DFT results

formula; symmetry; system; theory; remark; net magnetic moment [μB/atom]; measured
Co2CuTa; P4/mmm; -; revPBE; -; 0.1; -
Co (cobalt); Fm-3m; -; DFT (PBEsol); -; 1.6; saturation moment per atom = 1.7 μB (fcc, approximate value)
CoIrO6Sb2; P4mm; -; r2SCAN+rVV10; -; 0.4; -
Mn3TeO6; R-3; -; mBJ; not the ground state; 1.5; -
NiO (nickel oxide); R-3m; +2% biaxial strain in the (0001) plane; BLYP; -; 0.0; -
CrTe4V; P2/m; -; rev-vdW-DF2; -; 0.6; -
AlCr2N3Ti2; P63mc; -3% biaxial strain in the (0001) plane; optB88-vdW; doubtful: a reported test of magnetic order or of stability may not show what is said of it; 0.4; -
Co6Ni3TiV2; R-3m; -; DFT (PBE); -; 0.3; -
Al9Co2Eu; P6/mmm; +4.5% uniaxial strain along [1-100], other dimensions held; DFT (PBE); -; 0.6; -
As2CrRu; Pmc21; -; DFT (PBE); -; 0.6; -
ClCrP; P3m1; -; rev-vdW-DF2; -; 0.7; -
CaCl5Cr; C2/c; on the lattice of CaTiCl5; DFT (PBE); -; 0.4; -
FeGa2O4; Imma; -; DFT (r2SCAN); -; 0.0; -
MoS4V; P-6m2; +3% biaxial strain in the (0001) plane; rev-vdW-DF2; -; 0.1; -
Fe4Co3Ni; Cmmm; +1.5% uniaxial strain along [010]; LDA (VWN); -; 2.1; -
L12 Fe3Ni; -; at 3 GPa; DFT (PBEsol); -; 2.1; -
IrMnNbNi; Pmm2; +1% uniaxial strain along [100], other dimensions held; DFT (PBEsol); -; 0.0; -
AgF4Ni; P21/c; -; DFT (r2SCAN); -; 0.2; -
GeCrTe3; -; sheet, +3.6% biaxial strain in its plane; TPSS; -; 0.6; -
Al2Ga2Pr; I4/mmm; -; DFT (PBE); -; 0.5; -
Ca2LaMn3O7; Pmmm; -; DFT (r2SCAN); -; 0.0; -
Co2FeAl; Fm-3m; -; revTPSS; -; 1.2; saturation moment per atom = 1.32 μB (L2_1, 4 K)
CrSe2V; C2/m; -; DFT (PBE); -; 0.0; -
CoCuNi; Imm2; -; DFT (PBEsol); -; 0.7; -
ZnNi2O4; Imma; -2.25% uniaxial strain along [100]; DFT (PBE); -; 0.1; -
FeIrReTi; P4mm; -; DFT (PBE); doubtful; 0.4; -
Br2CuFV; P2/m; -; HSEsol; -; 0.6; -
ordered FeAs0.5Sb0.5; Amm2; -; DFT (PBEsol); -; 0.5; -
Sr2RuNbO6; P4/mmm; +2% uniaxial strain along [110]; DFT (r2SCAN); -; 0.1; -
Cl2CoF2Mn; Cmmm; -; rSCAN; -; 0.3; -
CCrN2Nb2; Immm; +2.4% biaxial strain in the (001) plane; DFT (PBEsol); -; 0.3; -
S2Se2SnV; P3m1; -1.6% biaxial strain in the (0001) plane; r2SCAN+D3(BJ); -; 0.2; -